PET-OMAD-S (machine-learned potential) predicts that Cd$_2$Zn (No. 140) has an elastic constant C44 of 5.62 GPa.
GFN1-xTB (tight binding) gives Co$_3$RuSi$_8$ (No. 65) (at p = 10 GPa) a volume of 14 Å³ per atom.
LDA gives TaNbMo2C2 (P3m1) (P3m1 order with 30% unlike pairs) a density of states within about 0.4 eV of the Fermi level of 0.382 states/eV per atom and an energy relative to the P3m1 order with 40% unlike pairs of 4.598 meV/atom.
PBE gives NbTaAg$_2$O$_6$ (No. 146) ((0001) plane strained biaxially by +2%) a strain normal to the (0001) plane of -1.842 %.
r2SCAN predicts that SnCuAu$_2$ (No. 187) has a volume of 20 Å³ per atom.
MACE-MPA-0 (machine-learned potential) predicts that Ruddlesden-Popper Ba2SnO4 (I4/mmm) has a formation energy of -2.5 eV per atom.
PBEsol predicts that Ni$_4$CoSi$_{10}$ (No. 166) ([0001] axis strained uniaxially by +2%) has a lattice constant a of 3.774 Å, a lattice constant c of 47.38 Å, a density of 4.897 g/cm³, a mean distance to the nearest neighbour of 2.312 Å, a shortest distance from Si to its first shell of neighbours of 2.288 Å and a longest distance from Si to its first shell of neighbours of 2.664 Å.
GFN1-xTB (tight binding) predicts that In$_3$PAs$_2$ (No. 44) has a shear modulus (Hill average) of 16.54 GPa, a Young's modulus (Hill average) of 45.28 GPa, a Poisson's ratio (Hill average) of 0.369, a Vickers hardness (empirical estimate) of 2.497 GPa, a longitudinal speed of sound in a polycrystal of 3.881 km/s and a transverse speed of sound in a polycrystal of 1.769 km/s.
HSE06 gives ScInGa2O6 (R3) (-3.6% uniaxial strain along [1-100]) a calculated band gap of 4.5 eV.
PBEsol gives Sn$_4$PbTe$_5$ (No. 139) a lattice constant a of 4.473 Å, a lattice constant c of 31.59 Å, a density of 6.934 g/cm³ and a mean distance to the nearest neighbour of 3.140 Å.
PBE gives MoNbCN (No. 156) a volume of 11 Å³ per atom.
PBEsol predicts that ZrSiO$_4$ (zirconium silicate) (No. 125) has a static dielectric constant of 17. Experiment gives ZrSiO4 (tetragonal, I41/amd) a static permittivity of 12.